DFT results

| crystal | symmetry | system | functional | remark | result |
|---|---|---|---|---|---|
| reaction HF + SiH(OH)2(SiH3) → SiF(OH)2(SiH3) + H2 in aqueous solution | - | undissociated molecules at 1 mol/L in pure water, no explicit solvent | PBE0-D3(BJ)/SMD//B3LYP-D4 | checked against only a few measurements; the continuum hydrates HF too weakly | Gibbs energy of reaction at 25 °C -117.9 kJ/mol |
| beta-Ga2O3 (C2/m) containing 1.6×10²¹ zirconium atoms per cubic centimeter in place of 4.17% of its gallium atoms | - | periodic array of neutral dopants, site beside 6 O, at the undoped r2SCAN lattice, site symmetry m, no spin-orbit coupling | LAK on r²SCAN geometries | not checked against measurements | dopant scattering potential for electrons (rms matrix element times cell volume, between states 0.67 Å⁻¹ apart and 1.21 eV from the band edge) 4 eV Å³ |
| NH2- and NH-covered beta-phase Si3N4(0001) (6.0 and 6.0 per nm², respectively) | - | N atom (in AlCl2H5HfN3; bonded to 2 H, Al and Hf) of the adsorbed product of the step Hf-N-H* + AlCl3 → Hf-N-AlCl2* + HCl (earlier: HfCl4 binds at N-H and loses Cl as HCl, then NH3 replaces the grafted group's Cl with NH2, releasing HCl (three times)), coverage 0.67 per nm² | r²SCAN+rVV10 | the product may have lower forms | bond length N-H 1.01 Å; bond length N-Al 1.91 Å; bond length N-Hf 2.35 Å; height above the adsorbate-free surface's top heavy atom 2.6 Å |
| bare C54-TiSi2(001) | - | surface Ti atom (bonded to 6 Si, and to 2 F of the adsorbate; level with the adsorbate-free surface's top heavy atom) beside intact adsorbed MoF6, coverage 0.64 per nm² | PBEsol ΔSCF on r²SCAN+rVV10 geometries | its lab check passed, but had no case like this; the thin slab distorts; the surface is metastable, as it has a lower form; partly dissociated, with a bond stretched by over 18%; at best metastable, as a reacted form is lower; a bond of the surface opens | core-level Ti 2p3/2 binding-energy shift (relative to the substrate's own line) 0.96 eV |
| P42/nmc-phase HfO2 with 12.5% Gd and 6.25% Ge cation substitution, compensated by vacancies on 3.12% of the O sites | - | stress-free, one quasi-random Hf26Gd4Ge2O62 cell | HSE06 on r²SCAN+rVV10 geometries | not checked against measurements; the tetragonal cell is distorted, and is tetragonal only on average; 4f levels left out | highest filled level relative to the polar Pca21 phase's (aligned at the anions) -0.01 eV; lowest empty level relative to the polar Pca21 phase's (aligned at the anions) 0.59 eV |
| atomic N adsorbed on 4H-SiC(0001), with one OH on each top Si atom | - | coverage 1.02 per nm², reacted: NH (with H from the surface, on O) | rev-vdW-DF2//r²SCAN+rVV10 | not checked against measurements; an idealized termination; other products may be lower | reactive adsorption energy from the gas (negative if exothermic) -1.79 eV |
| gaseous FeOBr | - | name: bromooxoiron | ωB97M-V//ωB97X-D3(BJ) | not checked against measurements | vertical electron affinity 2.73 eV; adiabatic electron affinity 2.80 eV; anion vertical detachment energy 2.91 eV |
| bare W(110) | - | reaction MoCl5 → MoCl4* + Cl*, 1.13 nm² cell, gas at 10 Pa | transition-state theory on rev-vdW-DF2//r²SCAN+rVV10 | this method missed its lab check on sticking probabilities; a lower, reacted state exists; its electronic state is in doubt; the product can fall back, so it assumes a further step that takes 1 s | log10 of the net rate per site in s⁻¹, ignoring competing reactions (150 °C) 1.5; log10 of the net rate per site in s⁻¹, ignoring competing reactions (250 °C) 1.2; log10 of the net rate per site in s⁻¹, ignoring competing reactions (350 °C) 1.1; log10 of the net rate per site in s⁻¹, ignoring competing reactions (450 °C) 1.0 |
| monoclinic ZrO2 | P21/c | C on O's site next to interstitial H, charge -1, on the O site with 4 Zr at 2.15 to 2.27 Å, atom: C with 1 H at 1.10 Å, 4 Zr at 2.19 to 2.26 Å and 5 O at 2.67 to 2.80 Å, part of the defect | r²SCAN | - | Bader charge of C (ground state) -1.49 e |
| baddeleyite-type HfO2 | - | F replacing O (F_O), on the O site with 3 Hf neighbours at a mean 2.08 Å, net spin 1 μB at charge 0 and 0 μB at charge -1 | HISS | this method missed its lab check | transition level above valence band (0/-1) 6.44 eV; transition level below conduction band (0/-1) 0.14 eV |
| asymmetric 22.6° grain boundary (13 -11 3)/(7 13 -9) (Σ13) in CsCl-type RuAl | - | - | GGA-PBEsol | not checked against measurements | grain boundary energy 1.55 J/m² |
| SiH3OC(CF3)(CHC(CF3)(O)) adsorbed on Ir(211) | - | - | rev-vdW-DF2 | some starts fell apart, so it may be short-lived | shortest bond from adsorbate O to surface Ir 2.05 Å; shortest bond from adsorbate C to surface Ir 2.14 Å; longest O-C bond length within the adsorbate 1.36 Å; longest C-C bond length within the adsorbate 1.53 Å; O-Si bond length within the adsorbate 1.69 Å; Si-H bond length within the adsorbate 1.49 Å |
| indium gallium zinc oxide (InGaZnO4) | P2/m, #10 | O interstitial (O_i), Ga and Zn ordered in rows, charge +1, spin 1/2, about Cs symmetry, nucleus: In with 6 O at 2.12 to 2.31 Å, 2.31 Å from the atom with the most spin | HSE | the state is in doubt; the isotropic part lacks core polarization | principal ¹¹⁵In hyperfine value (smallest in size) -16.4 MHz; principal ¹¹⁵In hyperfine value (middle in size) -16.6 MHz; principal ¹¹⁵In hyperfine value (largest in size) -18.4 MHz |
| gas-phase oxidative addition of SiH4 to MoBr4 to form MoH(SiH3)Br4 | - | - | ωB97X-D3(BJ) | - | Hirshfeld charge on the Mo in the first reactant 0.49 e; Si-H distance (reacting bond in the second reactant) 1.48 Å; Si-H Mayer bond order (reacting bond in the second reactant) 0.96; Hirshfeld charge on the Si in the second reactant 0.29 e |
| bare Si(001)-2×1 | - | band of the bend of GeH bonded to three Si (2 modes per cell) at the reacting site after the step AsH3(g) → AsH2* + H* (at the two atoms of one dimer (bare Si and bare Ge)), 2.4 nm² cell | GGA-PBEsol | not checked against measurements; the product may have lower forms; rough, from few k-points | infrared intensity (per cell, summed over both in-plane directions) 790 km/mol |
| gas-phase reaction BMe2(CH2tBu) → BMe2 + CH2tBu | - | - | CCSD(T)//PBE0-D3(BJ) | not checked against measurements | bond dissociation enthalpy at 298 K 414.3 kJ/mol |
| w-AlN | - | Ag replacing Al (Ag_Al), charge -2, atom: N with 3 Al at 1.80 to 1.81 Å and 1 Ag at 2.24 Å, 2.2 Å from the defect | r²SCAN | - | Bader charge of N (ground state) -2.23 e; change in the Bader charge of N (from the perfect crystal) 0.17 e |
| a shorted capacitor of polar (Pca21) Hf0.5Zr0.5O2 (001) between RhAl(110) electrodes | - | 8 cation planes thick, ordered alloy, CsCl-type RhAl strained to fit the film, abrupt single-domain model, polarization counted from cubic fluorite, polarized from bottom to top, with one O moved from the film's outermost layer into the electrode at the top interface, one per 79 Å², neutral cell, planes counted from the interface that the polarization points away from | r²SCAN+rVV10 | not checked against measurements; an electrode reconstructed; the defect is spread over several sites | mean cation Bader charge in cation plane 7 2.66 e; mean cation Bader charge in cation plane 8 2.35 e |
| gas-phase dissociative electron attachment e⁻ + AlH2(NEtMe2) → AlH2⁻ + NEtMe2 | - | - | CCSD(T)//ωB97X-D3(BJ) | not checked against measurements | thermochemical threshold energy at 0 K 0.11 eV |
| monoclinic (P21/c) ZrO2 with Si on 12.5% of the cation sites | - | stress-free, one quasi-random Zr28Si4O64 cell | HSE | not checked against measurements; the monoclinic phase is strongly distorted; a more distorted form of the stress-free monoclinic phase is lower | shortest edge of the pseudocubic cell 5.064 Å; middle edge of the pseudocubic cell 5.118 Å; longest edge of the pseudocubic cell 5.350 Å |
| SrPd5 intermetallic | P6/mmm, #191 | (10-10) top surface, current along [0001], single crystal with fully diffuse surfaces | r²SCAN + a Boltzmann size-effect model | not checked against measurements; its bulk resistivity comes from a calculation that missed its lab check | thin-film resistivity at 295 K (5 nm thick) 22.1 μΩ cm; thin-film resistivity at 295 K (10 nm thick) 19.6 μΩ cm; thin-film resistivity at 295 K (20 nm thick) 18.3 μΩ cm |
| hydrogen-covered germanium (111) surface | - | reaction Si3H8(g) + H* → SiH3* + Si2H6(g) (exchange with a surface group; the two bonds swap partners) at a surface Ge atom, 1.25 nm² cell | ωB97M-V//r²SCAN+rVV10 | not checked against measurements | activation barrier (from the adsorbed state) 2.45 eV; transition-state energy (relative to the separated reactants) 2.04 eV; reverse barrier (from the adsorbed products) 2.74 eV; overall barrier (largest rise from any state to a later one, desorption included) 2.45 eV |
| non-crystalline In–Ga–Zn oxide with [In]:[Ga]:[Zn] = 1:1:4 | - | hydroxyl's O at interstitial H (charge +1) | LAK ΔSCF on r²SCAN geometries | a learned potential made the glass; without the cell's charged background, about 0.2 eV higher per unit of positive charge; some sites include a lasting rearrangement of the glass | core-level O 1s binding-energy shift (relative to its element's mean in the defect-free film, mean over 15 sites) 1.59 eV; core-level O 1s binding-energy shift (relative to its element's mean in the defect-free film, lowest of 15 sites) 0.39 eV; core-level O 1s binding-energy shift (relative to its element's mean in the defect-free film, highest of 15 sites) 2.21 eV; core-level O 1s binding-energy shift (relative to its element's mean in the defect-free film, mean over the 3 sites where it's bonded to 1 Ga and 2 Zn) 1.83 eV; core-level O 1s binding-energy shift (relative to its element's mean in the defect-free film, mean over the 4 sites where it's bonded to 1 In and 2 Zn) 1.77 eV; core-level O 1s binding-energy shift (relative to its element's mean in the defect-free film, mean over the 3 sites where it's bonded to 3 Zn) 1.38 eV |
| •C≡Si_3 centre near the polar-face 4H-SiC/SiO2 interface | - | 0.8 Å into the 4H-SiC from interface 2, the C face, (000-1), of 4H-SiC against SiO2, total charge 0, reaction: C-H + HF → C-F + H2 | HSE06 + transition-state theory with a kT/h prefactor | one path at one site in one model; more than one step, with one saddle converged; not checked against measurements | log10 of the zero-point-corrected forward rate per second (at 125 °C) -54.6; log10 of the zero-point-corrected forward rate per second (at 400 °C) -26.8; log10 of the zero-point-corrected reverse rate per second (at 125 °C) -29.6; log10 of the zero-point-corrected reverse rate per second (at 400 °C) -12.0 |